Relaxed structures from a DFT study of Si on Sn's site in free-standing monolayer SnS (puckered)

They can include metastable forms and reference structures, such as a clean host or a free molecule. Learned potentials proposed many of the starting structures, and made any amorphous part.

A slab (S50SiSn49), relaxed in HSE06:
100
Lattice="19.8228 0 0 0 22.1929 0 0 0 19" pbc="T T F"
Sn 0.251 21.942 7.571
Sn 3.975 21.891 7.637
Sn 4.01 17.56 7.931
Sn 7.973 0.023 8.016
Sn 19.785 17.585 7.975
S 2.059 20.059 8.024
Sn 7.937 4.413 8.083
Sn 19.697 4.529 8.099
Sn 3.939 4.568 8.086
Sn 3.952 8.869 8.147
Sn 3.992 13.24 8.086
Sn 7.963 13.279 8.139
Sn 19.803 13.255 8.11
Sn 7.962 17.695 8.062
Sn 15.91 17.771 8.146
Sn 11.99 22.18 8.112
Sn 16.039 0.071 8.242
Sn 11.945 4.383 8.175
Sn 15.915 4.352 8.203
Sn 7.942 8.826 8.152
Sn 11.864 8.805 8.187
Sn 15.794 8.895 8.166
Sn 19.784 8.904 8.157
Sn 11.888 13.292 8.166
Sn 15.811 13.285 8.168
Sn 11.932 17.822 8.157
S 5.86 2.721 8.269
S 1.882 2.861 8.295
S 5.969 20.408 8.311
S 1.988 15.893 8.378
S 9.926 20.483 8.447
S 9.921 2.657 8.464
S 5.944 7.109 8.513
S 13.851 7.095 8.55
S 1.953 7.156 8.536
S 1.987 11.531 8.509
S 5.987 11.528 8.511
S 17.797 11.546 8.537
S 6.026 15.896 8.462
S 17.782 15.882 8.48
S 9.954 16.036 8.518
S 13.923 16.094 8.548
S 13.983 20.467 8.503
S 13.933 2.641 8.586
S 17.939 2.639 8.639
S 9.88 7.035 8.551
S 17.783 7.206 8.556
S 9.946 11.548 8.558
S 13.819 11.534 8.577
S 18.094 20.591 8.602
Si 1.475 1.128 9.576
S 3.53 0.459 10.058
S 3.982 18.144 10.443
S 7.802 0.512 10.519
S 0.038 18.07 10.481
S 11.909 0.428 10.638
S 7.833 4.749 10.631
S 3.948 4.898 10.623
S 19.741 4.993 10.639
S 0.011 13.758 10.624
S 3.988 13.755 10.595
S 7.892 18.278 10.569
Sn 2.001 19.868 10.609
Sn 5.721 2.245 10.748
S 11.871 4.843 10.697
S 15.853 4.931 10.696
S 3.975 9.336 10.666
S 7.935 9.324 10.669
S 11.855 9.27 10.711
S 15.81 9.363 10.696
S 19.811 9.367 10.681
S 7.971 13.772 10.659
S 11.91 13.848 10.68
S 15.823 13.767 10.687
S 11.907 18.316 10.663
S 15.992 18.319 10.661
S 15.971 0.431 10.758
Sn 5.907 19.946 10.844
Sn 1.997 15.51 10.934
Sn 9.869 2.158 10.978
Sn 5.917 6.587 11.032
Sn 1.991 11.09 11.039
Sn 5.959 11.07 11.037
Sn 5.969 15.486 10.99
Sn 17.847 15.496 11.007
Sn 9.922 15.558 11.037
Sn 9.917 20.029 10.974
Sn 13.97 20.072 11.024
Sn 13.972 2.1 11.106
Sn 9.853 6.516 11.056
Sn 1.957 6.636 11.051
Sn 13.846 6.619 11.07
Sn 17.799 6.72 11.08
Sn 9.904 11.041 11.075
Sn 13.816 11.054 11.094
Sn 17.81 11.093 11.063
Sn 13.892 15.559 11.061
Sn 18.018 19.934 11.07
Sn 18.058 2.484 11.209
S 0.518 1.316 11.429

A slab (S50SiSn49), relaxed in HSE06:
100
Lattice="19.8228 0 0 0 22.1929 0 0 0 19" pbc="T T F"
Sn 0.03 22.146 7.969
Sn 3.936 22.145 7.969
Sn 7.911 0.023 8.105
Sn 11.894 0.011 8.113
Sn 15.877 0.023 8.105
Sn 0.017 4.441 8.101
Sn 3.948 4.44 8.101
Sn 7.926 4.431 8.102
Sn 11.894 4.419 8.119
Sn 15.861 4.431 8.102
Sn 0.004 8.872 8.115
Sn 3.961 8.872 8.115
Sn 7.936 8.867 8.113
Sn 11.894 8.852 8.13
Sn 15.852 8.867 8.113
Sn 3.971 13.3 8.104
Sn 7.941 13.309 8.121
Sn 11.894 13.314 8.128
Sn 15.847 13.309 8.121
Sn 19.816 13.3 8.104
Sn 3.973 17.712 8.065
Sn 19.815 17.712 8.065
Sn 7.93 17.762 8.113
Sn 11.894 17.79 8.133
Sn 15.858 17.762 8.113
S 5.923 2.704 8.448
S 17.864 2.704 8.448
S 1.983 20.393 8.39
S 1.983 2.662 8.485
S 9.904 2.688 8.493
S 13.884 2.688 8.493
S 1.983 7.144 8.514
S 5.95 7.138 8.481
S 9.908 7.117 8.506
S 13.879 7.117 8.506
S 17.838 7.138 8.481
S 1.983 11.573 8.495
S 5.961 11.573 8.5
S 9.926 11.573 8.512
S 13.862 11.573 8.512
S 17.827 11.573 8.499
S 1.982 15.988 8.462
S 5.967 15.998 8.486
S 9.914 16.049 8.515
S 13.874 16.049 8.515
S 17.821 15.998 8.486
S 5.918 20.474 8.466
S 9.895 20.478 8.496
S 13.893 20.478 8.496
S 17.87 20.474 8.466
S 0.196 0.572 10.463
S 3.769 0.572 10.463
S 7.862 0.505 10.62
S 11.894 0.482 10.633
S 15.926 0.505 10.621
S 3.976 4.908 10.617
S 7.91 4.886 10.627
S 11.894 4.895 10.641
S 15.878 4.886 10.627
S 19.812 4.908 10.618
S 11.894 9.331 10.65
S 3.97 9.358 10.636
S 7.935 9.351 10.634
S 15.853 9.35 10.633
S 19.818 9.358 10.636
S 3.968 13.793 10.622
S 7.941 13.8 10.64
S 11.894 13.817 10.647
S 15.847 13.8 10.64
S 19.819 13.793 10.622
S 0.006 18.214 10.579
S 3.959 18.214 10.579
S 7.903 18.273 10.633
S 15.885 18.273 10.633
Si 1.982 2.056 10.677
S 11.894 18.287 10.65
Sn 1.982 19.964 10.932
Sn 9.877 2.206 11.014
Sn 13.91 2.206 11.014
Sn 5.825 2.253 10.967
Sn 17.963 2.253 10.967
Sn 1.983 6.607 11.031
Sn 5.932 6.643 11.002
Sn 9.901 6.622 11.023
Sn 13.887 6.622 11.023
Sn 17.856 6.643 11.001
Sn 1.983 11.089 11.017
Sn 5.952 11.087 11.021
Sn 9.915 11.075 11.03
Sn 13.873 11.074 11.03
Sn 17.836 11.087 11.021
Sn 1.982 15.53 10.991
Sn 5.948 15.529 11.009
Sn 9.912 15.543 11.031
Sn 13.876 15.543 11.031
Sn 17.84 15.529 11.009
Sn 5.915 19.972 10.981
Sn 9.899 20.017 11.017
Sn 13.889 20.016 11.017
Sn 17.873 19.973 10.981

A slab (S50SiSn49, charge -1, net moment 1 μB), relaxed in HSE06:
100
Lattice="19.8228 0 0 0 22.1929 0 0 0 19" pbc="T T F"
Sn 0.595 21.952 7.541
Sn 3.81 21.82 7.719
Sn 7.894 22.049 8.235
Sn 7.954 4.457 8.301
Sn 19.676 4.619 8.303
Sn 3.972 4.653 8.283
Sn 4.018 17.549 8.295
Sn 19.797 17.629 8.33
S 1.892 2.976 8.406
Sn 11.936 4.391 8.394
Sn 15.89 4.381 8.39
Sn 7.959 17.69 8.449
S 2.071 19.938 8.411
Sn 11.95 22.113 8.351
Sn 16.043 22.057 8.378
S 5.88 2.801 8.451
Sn 3.957 8.944 8.465
Sn 7.956 8.905 8.486
Sn 11.879 8.88 8.516
Sn 15.793 8.955 8.496
Sn 19.777 8.971 8.476
Sn 3.99 13.295 8.483
Sn 7.966 13.308 8.537
Sn 19.799 13.317 8.497
Sn 11.923 17.717 8.515
Sn 15.906 17.811 8.504
Sn 11.893 13.337 8.578
Sn 15.817 13.344 8.56
S 6.004 20.242 8.603
S 13.915 2.649 8.742
S 9.916 2.677 8.655
S 17.923 2.706 8.733
S 17.911 20.273 8.705
S 9.914 20.409 8.739
S 9.902 7.116 8.835
S 1.953 7.226 8.797
S 5.95 7.18 8.79
S 13.855 7.151 8.833
S 17.782 7.254 8.835
S 1.998 15.872 8.759
S 13.925 20.39 8.774
S 1.98 11.581 8.87
S 5.983 11.556 8.888
S 9.943 11.564 8.937
S 17.8 11.587 8.907
S 6.04 15.879 8.861
S 17.783 15.928 8.866
S 9.952 15.965 8.937
S 13.887 16.015 8.948
S 13.842 11.578 8.956
Si 1.576 1.151 9.57
S 3.606 0.491 10.138
S 7.772 0.507 10.705
S 11.896 0.442 10.849
S 7.859 4.791 10.85
S 3.947 4.919 10.828
S 0.059 18.113 10.836
S 4.002 18.107 10.808
S 16.002 0.414 10.873
Sn 5.686 2.221 10.908
S 11.877 4.832 10.921
S 15.854 4.906 10.902
S 19.753 4.986 10.854
S 3.964 9.348 10.993
S 7.933 9.322 11.013
S 11.875 9.292 11.05
S 15.823 9.364 11.032
S 19.81 9.373 11.007
S 0.001 13.785 11.011
S 3.986 13.764 10.997
S 7.933 18.224 10.964
S 11.892 18.307 11.01
S 15.902 18.265 11.033
Sn 2.039 19.868 10.993
S 7.96 13.749 11.067
S 11.901 13.785 11.107
S 15.843 13.788 11.085
Sn 5.937 19.932 11.12
Sn 13.999 2.086 11.245
Sn 9.835 2.158 11.156
Sn 17.929 19.975 11.2
Sn 18.078 2.406 11.279
Sn 9.872 6.521 11.318
Sn 1.957 6.634 11.291
Sn 5.924 6.59 11.287
Sn 13.855 6.588 11.327
Sn 17.798 6.681 11.335
Sn 1.995 15.543 11.302
Sn 9.908 20.02 11.276
Sn 13.931 20.056 11.31
S 0.524 1.188 11.395
Sn 9.912 11.044 11.441
Sn 1.983 11.097 11.386
Sn 5.959 11.067 11.398
Sn 17.811 11.096 11.416
Sn 5.969 15.493 11.384
Sn 9.918 15.518 11.447
Sn 17.845 15.54 11.385
Sn 13.832 11.063 11.459
Sn 13.878 15.546 11.45

A slab (S50SiSn49, charge -1, net moment 1 μB), relaxed in HSE06:
100
Lattice="19.8228 0 0 0 22.1929 0 0 0 19" pbc="T T F"
Sn 0.053 22.145 7.977
Sn 3.906 22.143 7.974
Sn 7.883 0.003 8.076
Sn 15.907 0.006 8.081
Sn 7.893 4.417 8.081
Sn 11.897 4.4 8.084
Sn 15.897 4.42 8.086
Sn 0.037 4.454 8.116
Sn 3.922 4.452 8.112
Sn 11.897 8.83 8.101
Sn 0.018 8.888 8.136
Sn 3.942 8.886 8.132
Sn 7.912 8.856 8.098
Sn 15.878 8.859 8.103
Sn 0.006 13.307 8.124
Sn 3.954 13.304 8.12
Sn 7.918 13.29 8.104
Sn 11.897 13.287 8.097
Sn 15.872 13.294 8.11
Sn 0.007 17.713 8.079
Sn 3.952 17.709 8.075
Sn 7.903 17.736 8.087
Sn 15.887 17.74 8.094
Sn 11.897 17.76 8.096
Sn 11.897 22.178 8.068
S 5.904 2.679 8.425
S 9.896 2.675 8.437
S 13.894 2.673 8.441
S 17.883 2.675 8.429
S 1.981 20.34 8.388
S 5.902 20.442 8.44
S 17.885 20.439 8.443
S 9.889 20.459 8.44
S 13.9 20.457 8.444
S 1.982 2.632 8.486
S 1.981 7.113 8.508
S 5.939 7.117 8.461
S 9.904 7.099 8.453
S 13.886 7.098 8.458
S 17.848 7.114 8.466
S 1.981 11.534 8.491
S 5.952 11.54 8.478
S 13.866 11.549 8.467
S 17.835 11.539 8.483
S 9.923 11.55 8.462
S 1.981 15.94 8.454
S 5.957 15.958 8.463
S 9.909 16.024 8.463
S 13.88 16.023 8.466
S 17.83 15.956 8.468
S 0.199 0.55 10.468
S 3.768 0.549 10.465
S 11.892 0.449 10.586
S 7.867 0.476 10.588
S 15.92 0.477 10.593
S 3.982 4.901 10.623
S 7.916 4.856 10.603
S 11.892 4.858 10.605
S 15.87 4.858 10.608
S 19.808 4.902 10.627
S 3.976 9.341 10.649
S 7.949 9.318 10.617
S 11.892 9.284 10.623
S 15.839 9.321 10.622
S 3.977 13.768 10.635
S 7.954 13.761 10.622
S 11.893 13.771 10.617
S 15.833 13.765 10.628
S 19.813 13.77 10.639
S 0.001 18.186 10.59
S 3.966 18.184 10.585
S 7.912 18.237 10.604
S 11.892 18.247 10.612
S 15.875 18.239 10.61
Si 1.985 2.033 10.679
S 19.813 9.343 10.653
Sn 5.845 2.235 10.941
Sn 17.944 2.231 10.945
Sn 1.986 19.929 10.929
Sn 9.888 2.211 10.952
Sn 13.895 2.207 10.956
Sn 1.986 6.595 11.026
Sn 5.961 6.634 10.979
Sn 9.915 6.632 10.966
Sn 13.868 6.629 10.971
Sn 17.829 6.631 10.984
Sn 1.986 11.071 11.013
Sn 5.984 11.075 10.997
Sn 9.935 11.085 10.977
Sn 13.846 11.082 10.981
Sn 17.806 11.073 11.003
Sn 1.986 15.504 10.984
Sn 5.979 15.512 10.985
Sn 9.927 15.547 10.975
Sn 13.855 15.544 10.979
Sn 17.811 15.509 10.99
Sn 5.941 19.953 10.952
Sn 9.911 20.017 10.956
Sn 13.871 20.015 10.96
Sn 17.849 19.95 10.957

A slab (S50SiSn49, charge -1, net moment 1 μB), relaxed in HSE06:
100
Lattice="19.8228 0 0 0 22.1929 0 0 0 19" pbc="T T F"
Sn 0.127 21.863 7.544
Sn 3.891 21.967 7.852
Sn 19.789 17.573 7.996
Sn 4.017 17.694 8.106
Sn 15.884 17.671 8.127
S 1.945 20.04 8.1
Sn 8.026 0.035 8.218
Sn 0.019 13.256 8.19
Sn 4.001 13.266 8.234
Sn 11.834 13.284 8.241
Sn 15.821 13.282 8.197
Sn 7.937 17.787 8.229
Sn 11.922 17.763 8.176
Sn 11.993 22.178 8.215
Sn 15.992 0.057 8.266
Sn 11.896 4.431 8.329
Sn 15.869 4.436 8.285
Sn 19.68 4.563 8.271
Sn 11.807 8.847 8.297
Sn 0.023 8.874 8.305
Sn 15.798 8.931 8.275
Sn 7.91 13.304 8.282
Sn 7.818 4.275 8.443
Sn 3.97 8.79 8.36
Sn 7.872 8.767 8.357
S 1.782 2.807 8.498
Sn 4.014 4.305 8.52
S 17.749 15.808 8.465
S 2.03 15.958 8.461
S 13.902 15.99 8.543
S 5.944 20.528 8.516
S 13.974 20.461 8.541
S 2.017 11.548 8.643
S 13.781 11.537 8.619
S 17.839 11.555 8.594
S 6.003 15.999 8.624
S 9.912 16.055 8.579
S 9.997 20.439 8.559
S 17.985 20.515 8.587
S 9.924 2.665 8.699
S 13.914 2.706 8.676
S 17.853 2.717 8.718
S 9.853 7.049 8.712
S 1.984 7.099 8.74
S 13.822 7.168 8.657
S 17.796 7.238 8.688
S 5.967 11.544 8.683
S 9.869 11.563 8.677
S 5.913 7.039 8.805
S 5.89 2.449 8.879
Si 1.202 1.017 9.614
S 3.199 0.331 10.228
S 19.748 17.981 10.491
S 15.951 18.234 10.638
S 3.94 18.321 10.611
S 12.001 0.422 10.746
S 15.814 13.733 10.706
S 0.023 13.812 10.689
S 3.979 13.822 10.731
S 11.87 13.858 10.743
S 11.976 18.214 10.678
S 7.902 18.351 10.727
Sn 1.883 19.935 10.705
S 8.146 0.307 10.76
S 15.953 0.418 10.785
S 11.89 4.894 10.841
S 15.819 5.012 10.781
S 19.717 4.982 10.813
S 11.836 9.341 10.809
S 15.81 9.431 10.788
S 19.816 9.4 10.808
S 7.943 13.843 10.792
S 7.9 4.8 10.937
S 7.91 9.335 10.859
S 3.959 9.358 10.862
S 3.911 4.82 11
Sn 17.834 15.528 11.007
Sn 1.983 15.585 11.013
Sn 5.881 20.164 11.046
Sn 13.809 11.133 11.143
Sn 17.819 11.149 11.126
Sn 13.885 15.539 11.073
Sn 5.952 15.557 11.135
Sn 9.909 15.619 11.104
Sn 17.974 19.871 11.061
Sn 9.967 19.976 11.094
Sn 13.964 19.976 11.052
Sn 9.999 2.123 11.202
Sn 13.991 2.124 11.179
Sn 9.859 6.572 11.231
Sn 13.83 6.693 11.178
Sn 17.8 6.737 11.208
Sn 1.987 11.116 11.173
Sn 5.938 11.082 11.204
Sn 9.876 11.074 11.196
Sn 5.868 1.537 11.303
Sn 17.853 2.428 11.281
Sn 5.901 6.508 11.331
Sn 1.95 6.586 11.262
S 0.19 1.088 11.456

A slab (S50SiSn49, charge -2), relaxed in HSE06:
100
Lattice="19.8228 0 0 0 22.1929 0 0 0 19" pbc="T T F"
Sn 3.605 21.786 7.283
Sn 0.674 22.068 7.376
Sn 7.873 21.866 8.233
S 1.918 3.049 8.307
Sn 3.997 4.729 8.287
Sn 19.685 4.667 8.324
S 2.003 19.886 8.261
S 5.917 2.908 8.424
Sn 7.981 4.533 8.37
Sn 4.018 17.595 8.362
Sn 19.791 17.612 8.355
Sn 15.972 21.972 8.406
Sn 11.917 22.069 8.425
Sn 11.942 4.417 8.499
Sn 15.895 4.421 8.491
Sn 3.963 8.995 8.617
Sn 19.77 9.02 8.632
Sn 7.952 17.72 8.609
Sn 15.887 17.815 8.633
S 9.916 2.716 8.691
Sn 7.971 8.983 8.687
Sn 11.892 8.969 8.746
Sn 15.789 9.018 8.701
Sn 3.99 13.33 8.659
Sn 19.789 13.344 8.671
Sn 11.908 17.55 8.723
S 6.172 19.964 8.696
S 17.688 20.026 8.702
S 13.925 2.674 8.799
S 17.937 2.757 8.751
Sn 7.972 13.339 8.779
Sn 15.806 13.369 8.793
S 9.948 20.337 8.847
S 5.959 7.24 8.913
S 1.95 7.274 8.904
Sn 11.895 13.389 8.87
S 1.997 15.873 8.854
S 13.866 20.35 8.864
S 9.925 7.199 9.009
S 13.851 7.21 9.012
S 17.78 7.297 8.966
S 1.976 11.612 9.037
S 6.033 15.909 9.005
S 17.754 15.927 9.007
S 5.973 11.577 9.099
S 17.805 11.603 9.117
S 9.917 11.578 9.203
S 13.862 11.588 9.226
S 9.982 15.827 9.222
S 13.836 15.861 9.228
Si 1.644 1.175 9.42
S 3.686 0.434 9.788
S 7.723 0.479 10.656
Sn 5.577 2.105 10.811
S 3.943 4.912 10.844
S 0.069 18.163 10.838
Sn 2.022 20.001 10.824
S 16.014 0.38 10.876
S 11.878 0.46 10.902
S 7.875 4.817 10.925
S 19.764 4.979 10.891
S 3.959 18.172 10.86
S 11.876 4.815 11.032
S 15.868 4.899 11.013
Sn 9.776 2.135 11.168
S 3.943 9.349 11.152
S 7.903 9.314 11.224
S 0.004 9.375 11.168
S 15.856 9.35 11.244
S 0.008 13.833 11.173
S 3.963 13.816 11.161
S 7.997 18.145 11.155
S 15.84 18.231 11.18
S 11.899 18.288 11.185
Sn 5.986 19.887 11.193
Sn 17.881 19.939 11.203
S 0.721 1.305 11.325
Sn 14.034 2.05 11.282
Sn 18.245 2.43 11.275
S 11.88 9.321 11.292
S 7.902 13.769 11.311
S 15.888 13.791 11.325
Sn 1.983 6.612 11.372
Sn 5.915 6.567 11.383
Sn 17.813 6.67 11.443
S 11.897 13.677 11.424
Sn 1.985 15.631 11.401
Sn 9.919 19.989 11.394
Sn 13.913 20.062 11.41
Sn 9.874 6.509 11.461
Sn 13.857 6.557 11.474
Sn 1.981 11.11 11.544
Sn 5.935 15.559 11.527
Sn 17.86 15.591 11.524
Sn 5.938 11.063 11.595
Sn 17.829 11.092 11.614
Sn 9.896 11.046 11.688
Sn 13.853 11.066 11.71
Sn 9.912 15.469 11.716
Sn 13.869 15.477 11.717

A slab (S50SiSn49, charge -2), relaxed in HSE06:
100
Lattice="19.8228 0 0 0 22.1929 0 0 0 19" pbc="T T F"
Sn 3.578 21.831 7.286
Sn 0.647 22.11 7.458
S 1.996 19.909 8.238
Sn 7.877 21.888 8.233
S 1.938 3.073 8.341
Sn 4.014 4.757 8.318
Sn 19.78 17.615 8.346
S 5.931 2.931 8.447
Sn 7.997 4.554 8.392
Sn 19.692 4.673 8.355
Sn 4.008 17.608 8.357
Sn 15.947 21.986 8.435
Sn 11.909 22.075 8.426
Sn 11.96 4.432 8.527
Sn 15.916 4.416 8.542
Sn 3.965 9.002 8.639
Sn 7.939 17.731 8.596
Sn 15.881 17.831 8.621
S 9.928 2.734 8.711
Sn 7.977 8.999 8.701
Sn 15.789 9.031 8.715
Sn 19.77 9.03 8.656
Sn 3.986 13.333 8.657
Sn 19.787 13.349 8.669
Sn 11.898 17.559 8.707
S 6.168 19.99 8.68
S 17.669 20.033 8.696
S 13.935 2.683 8.835
S 17.966 2.752 8.82
Sn 11.898 8.979 8.758
Sn 7.966 13.344 8.773
Sn 15.803 13.38 8.786
S 1.994 15.884 8.845
S 9.939 20.345 8.839
S 1.946 7.275 8.936
S 5.965 7.254 8.938
Sn 11.893 13.404 8.861
S 13.847 20.343 8.856
S 9.931 7.213 9.029
S 13.857 7.218 9.034
S 17.78 7.308 8.993
S 1.973 11.616 9.046
S 6.016 15.923 8.995
S 17.752 15.937 8.996
S 5.964 11.576 9.102
S 17.804 11.612 9.121
S 9.914 11.591 9.201
S 13.861 11.603 9.227
S 9.965 15.83 9.197
S 13.827 15.865 9.21
Si 1.684 1.208 9.475
S 3.721 0.444 9.8
S 7.737 0.487 10.662
Sn 5.602 2.114 10.831
S 0.063 18.167 10.826
Sn 2.003 20.017 10.796
S 15.967 0.334 10.913
S 11.868 0.453 10.908
S 7.886 4.836 10.948
S 3.958 4.935 10.877
S 19.755 5.006 10.926
S 3.946 18.196 10.853
S 11.881 4.834 11.059
S 15.873 4.918 11.057
S 7.98 18.153 11.14
Sn 9.785 2.14 11.185
S 7.906 9.337 11.237
S 0.002 9.395 11.19
S 3.939 9.359 11.173
S 0.005 13.847 11.169
S 3.957 13.828 11.156
S 15.833 18.236 11.17
S 11.884 18.279 11.167
Sn 5.977 19.909 11.176
Sn 17.869 19.944 11.196
Sn 14.032 2.024 11.315
Sn 18.356 2.512 11.344
S 11.881 9.346 11.302
S 15.854 9.374 11.257
S 7.891 13.783 11.302
S 15.884 13.809 11.316
S 0.828 1.413 11.405
Sn 2.005 6.635 11.405
Sn 5.934 6.589 11.41
S 11.889 13.698 11.413
Sn 1.981 15.647 11.392
Sn 9.914 19.985 11.387
Sn 13.911 20.078 11.405
Sn 9.883 6.528 11.482
Sn 13.858 6.576 11.5
Sn 17.798 6.706 11.474
Sn 5.928 15.575 11.518
Sn 17.856 15.608 11.515
Sn 1.98 11.131 11.555
Sn 5.938 11.082 11.601
Sn 17.827 11.119 11.621
Sn 9.898 11.074 11.69
Sn 13.851 11.095 11.714
Sn 9.903 15.493 11.695
Sn 13.862 15.501 11.701

A slab (S50SiSn49, charge +2), relaxed in rev-vdW-DF2:
100
Lattice="20.2639 0 0 0 21.2164 0 0 0 19" pbc="T T F"
Sn 4.164 21.213 7.888
Sn 20.154 21.214 7.889
Sn 8.19 4.333 8.019
Sn 16.128 4.334 8.022
Sn 4.25 4.537 8.027
Sn 20.069 4.536 8.031
Sn 0.018 8.613 8.04
Sn 4.032 8.613 8.039
Sn 8.164 0.122 8.109
Sn 12.158 0.051 8.092
Sn 16.153 0.123 8.111
S 2.027 2.509 8.116
Sn 12.158 4.326 8.071
Sn 8.133 8.585 8.074
Sn 12.158 8.554 8.104
Sn 16.182 8.586 8.076
Sn 4.066 12.776 8.067
Sn 8.118 12.795 8.1
Sn 12.159 12.783 8.126
Sn 16.199 12.796 8.101
Sn 20.25 12.777 8.068
Sn 4.07 16.962 8.05
Sn 8.127 17.03 8.124
Sn 16.191 17.032 8.125
Sn 20.248 16.963 8.051
Sn 12.159 17.073 8.148
S 6.096 2.564 8.377
S 18.221 2.564 8.378
S 6.061 6.745 8.435
S 18.253 6.746 8.436
S 2.026 6.809 8.42
S 2.027 19.552 8.355
S 10.157 2.514 8.482
S 14.158 2.515 8.482
S 14.202 6.749 8.487
S 10.114 6.75 8.486
S 2.026 10.974 8.468
S 6.103 11.005 8.48
S 10.153 10.966 8.498
S 14.164 10.967 8.499
S 18.214 11.005 8.481
S 2.027 15.217 8.464
S 6.097 15.206 8.484
S 18.221 15.207 8.485
S 10.13 15.271 8.543
S 14.188 15.273 8.543
S 6.071 19.53 8.499
S 10.116 19.488 8.516
S 14.201 19.489 8.516
S 18.247 19.532 8.5
Si 2.028 1.481 9.89
S 0.254 0.661 10.57
S 3.804 0.661 10.569
S 0.015 4.637 10.591
S 4.037 4.636 10.588
S 8.061 4.613 10.615
S 16.255 4.611 10.618
S 12.157 4.669 10.649
S 4.067 8.866 10.623
S 8.092 8.854 10.648
S 16.225 8.855 10.649
S 20.25 8.866 10.625
S 0.006 13.085 10.647
S 4.048 13.085 10.646
S 0.007 17.339 10.622
S 4.048 17.338 10.621
S 12.158 0.377 10.671
S 8.085 0.476 10.67
S 16.23 0.477 10.671
S 12.159 8.814 10.696
S 8.126 13.1 10.683
S 12.159 13.106 10.707
S 16.191 13.102 10.684
S 8.058 17.394 10.712
S 12.159 17.409 10.727
S 16.26 17.395 10.713
Sn 6.215 2.499 10.962
Sn 18.1 2.501 10.962
Sn 2.026 6.425 10.997
Sn 6.016 6.472 11.029
Sn 18.3 6.473 11.03
Sn 2.026 10.657 11.048
Sn 2.028 19.079 10.958
Sn 10.152 2.198 11.07
Sn 14.163 2.199 11.07
Sn 10.153 6.463 11.06
Sn 14.16 6.463 11.06
Sn 10.114 10.644 11.075
Sn 14.202 10.645 11.076
Sn 6.072 10.665 11.059
Sn 18.245 10.666 11.06
Sn 2.027 14.868 11.05
Sn 6.078 14.868 11.063
Sn 10.14 14.892 11.112
Sn 14.177 14.894 11.112
Sn 18.239 14.87 11.064
Sn 6.089 19.118 11.064
Sn 18.229 19.119 11.066
Sn 10.142 19.207 11.097
Sn 14.175 19.208 11.097

A slab (S50SiSn49, charge +1, net moment 1 μB), relaxed in rev-vdW-DF2:
100
Lattice="20.2639 0 0 0 21.2164 0 0 0 19" pbc="T T F"
Sn 4.056 0.018 7.921
Sn 20.261 0.018 7.921
Sn 8.144 4.311 8.026
Sn 16.174 4.311 8.026
Sn 4.144 4.418 7.988
Sn 20.173 4.419 7.988
Sn 0.008 8.578 8.049
Sn 4.044 8.578 8.049
Sn 4.065 16.977 8.043
Sn 20.252 16.977 8.044
Sn 8.115 0.089 8.073
Sn 12.159 0.051 8.073
Sn 16.202 0.089 8.073
Sn 12.158 4.304 8.066
Sn 12.158 8.539 8.104
Sn 8.116 8.557 8.078
Sn 16.2 8.557 8.078
Sn 4.062 12.775 8.073
Sn 8.115 12.788 8.104
Sn 12.158 12.78 8.124
Sn 16.201 12.788 8.104
Sn 20.255 12.775 8.073
Sn 8.113 17.032 8.107
Sn 16.204 17.032 8.107
Sn 12.158 17.067 8.127
S 2.026 2.523 8.171
S 2.026 19.459 8.341
S 6.076 2.528 8.356
S 10.14 2.501 8.447
S 14.177 2.501 8.447
S 18.241 2.528 8.356
S 6.07 6.746 8.422
S 18.246 6.746 8.422
S 2.026 6.77 8.416
S 2.026 15.21 8.444
S 10.12 6.737 8.466
S 14.196 6.737 8.466
S 2.026 10.979 8.458
S 6.097 10.99 8.471
S 10.153 10.974 8.493
S 14.164 10.974 8.493
S 18.22 10.99 8.471
S 6.099 15.206 8.472
S 18.217 15.206 8.472
S 10.122 15.267 8.513
S 14.195 15.267 8.513
S 6.034 19.528 8.46
S 10.117 19.482 8.475
S 14.2 19.482 8.475
S 18.283 19.528 8.46
Si 2.026 1.931 10.25
S 0.268 0.617 10.494
S 3.784 0.617 10.494
S 8.063 0.431 10.634
S 12.158 0.379 10.645
S 16.253 0.431 10.634
S 0.025 4.587 10.562
S 4.027 4.587 10.562
S 8.062 4.592 10.61
S 12.158 4.629 10.64
S 16.254 4.592 10.611
S 4.056 8.853 10.626
S 20.261 8.854 10.626
S 0.002 13.092 10.645
S 4.05 13.092 10.645
S 0.006 17.34 10.61
S 4.046 17.34 10.61
S 8.097 8.846 10.652
S 12.158 8.817 10.686
S 16.219 8.846 10.652
S 8.119 13.1 10.68
S 12.158 13.122 10.698
S 16.197 13.1 10.68
S 8.058 17.402 10.685
S 12.158 17.401 10.698
S 16.259 17.402 10.685
Sn 6.072 2.349 10.936
Sn 18.244 2.349 10.936
Sn 2.026 19.128 10.936
Sn 10.119 2.18 11.025
Sn 14.197 2.18 11.025
Sn 2.026 6.382 10.984
Sn 6.028 6.412 10.995
Sn 10.128 6.411 11.032
Sn 14.188 6.411 11.032
Sn 18.288 6.412 10.995
Sn 2.026 10.649 11.031
Sn 6.071 10.649 11.043
Sn 18.245 10.649 11.043
Sn 2.026 14.889 11.025
Sn 6.075 14.882 11.045
Sn 18.241 14.882 11.046
Sn 6.072 19.139 11.02
Sn 18.245 19.139 11.02
Sn 10.121 10.631 11.062
Sn 14.195 10.631 11.062
Sn 10.134 14.902 11.079
Sn 14.183 14.902 11.079
Sn 10.132 19.204 11.051
Sn 14.185 19.204 11.051
